First-principles data

pristine RuO$_2$(110), ordered monolayer of the carboxylic acid C19H38O2 (R-COOH → RCOO* + H*, R = octadecyl, H* on a surface anion), molecular coverage 3.4 nm⁻², 2 per periodic cell; rev-vdW-DF2 (remark: not checked against measurements; r2SCAN+rVV10's magnetism here may be an artefact); work function of the uncoated surface: 5.68 eV
S on Sb's site in free-standing monolayer antimonene (buckled honeycomb); rev-vdW-DF2; most stable charge with Fermi level in mid gap: 0.00 e
solid Al2(C17H32N3)2(OMe)2(Me)2 (C17H32N3 has SMILES CCN(CC)C(=NC1CCCCC1)[N-]C1CCCCC1), molecular crystal, sp. gr. C2/c, Z(primitive) = 2; r²SCAN+rVV10//rev-vdW-DF2 (remark: the same calculation in rev-vdW-DF2 missed its lab check on differences between like compounds; melting and decomposition are ignored); log10 of the vapor pressure in Pa (25 °C): -12.5; log10 of the vapor pressure in Pa (200 °C): -0.4; log10 of the vapor pressure in Pa (250 °C): 1.6; log10 of the vapor pressure in Pa (300 °C): 3.2; sublimation temperature at a vapor pressure of 1 Torr: 540 K
rutile tin(IV) oxide (P4$_2$/mnm), Tc substituting for Sn, charge 0, spin 3/2, about D2h symmetry, nucleus: Tc with 6 O at 2.02 to 2.03 Å, part of the defect and with the most spin; PBEsol on HSE06 geometries; net spin on the atom (in its Voronoi cell): 2.257 electrons
Ge(100)-(2×1), with one H on each dimer atom, after replacing 0.8 H per nm² by Br, 1.28 nm² cell; HSE06//r²SCAN+rVV10 (remark: r2SCAN+rVV10 missed its lab check on level shifts); highest occupied level of the slab's upper half (relative to vacuum): -5.39 eV; lowest unoccupied level of the slab's upper half (relative to vacuum): -3.64 eV
amorphous In-Zn oxide (In:Zn = 1:2), In atom (neighbours O at 2.03, 2.06, 2.10, 2.17 and 2.36 Å; nearest metal Zn at 3.00 Å; 1.95 Å from the defect) at an O vacancy (charge +2; the missing O was bonded to 2 In and 2 Zn; nearest metals Zn at 1.9 Å, In at 1.9 Å, Zn at 2.0 Å, In at 2.5 Å and Zn at 3.0 Å); LAK on r²SCAN geometries (remark: such values missed their lab check, which had only other elements; a learned potential made the glass); quadrupole coupling C_Q of ¹¹⁵In: 253 MHz; field-gradient asymmetry η: 0.82
HfZrO$_4$ (hafnium zirconate) (P$\bar{1}$), Mn interstitial defect, ordered phase of the alloy; DD-RSH-CAM; distance from the Mn atom to its nearest neighbour, O (charge +4): 1.80 Å; distance from the Mn atom to its nearest neighbour, O (charge +3): 1.84 Å; distance from the Mn atom to its nearest neighbour, O (charge +2): 1.89 Å; distance from the Mn atom to its nearest neighbour, O (charge +1): 2.02 Å; distance from the Mn atom to its nearest neighbour, O (charge 0): 2.02 Å; distance from the Mn atom to its nearest neighbour, O (charge -1): 2.04 Å
Ta at the Σ7 (111) twist grain boundary in fcc Cu, substituting for Cu, 0.86 solute atoms per nm²; r2SCAN (remark: the solute changed the boundary's structure); shortest Ta-Cu distance: 2.52 Å; Bader charge of the Ta solute: 1.17 e; expansion normal to the boundary, relative to the clean one: 0.03 Å
gaseous Mo(CO)4(py), name: tetracarbonyl(pyridine)molybdenum; binary-encounter-Bethe (BEB) theory on G0W0 levels//ωB97X-D3(BJ) (remark: not checked against measurements); peak total electron-impact ionization cross section: 32.4 Å²; electron energy at the peak of the ionization cross section: 80 eV
amorphous InGaZnO4 with 6.9 OH per nm², surface Ga atom (bonded to 3 O, and to N of the adsorbate; 1.2 Å below the adsorbate-free surface's top heavy atom) beside intact adsorbed Ga(NMe2)3, coverage 0.86 per nm²; PBEsol ΔSCF on r²SCAN+rVV10 geometries (remark: its lab check passed, but had no case like this; one small patch, and a learned potential made the glass; the surface is metastable, as it has a lower form; its calibration, in a metal, may not carry over; a bond of the surface opens); core-level Ga 2p3/2 binding energy (from the vacuum level of the adsorbate-free surface, calibrated to one measured line): 1121.96 eV
Nb$_7$B$_4$C$_4$ (Immm), structure optimized with r2SCAN, axes chosen so that c > b > a; r²SCAN+SOC; mean Fermi velocity: 5.84 ×10⁵ m/s
vacancy on the Ga site near the interface of HfO$_2$ and GaN (0001), depth 0.9 Å in GaN, interface 1 = Ga-polar (0001) GaN meeting HfO$_2$, 3 N + 1 O nearest neighbours; HISS (remark: one site in one model; a metastable level in HSE06; the same calculation in HSE06 missed its lab check); transition level above valence band of GaN (-1/-2): 2.15 eV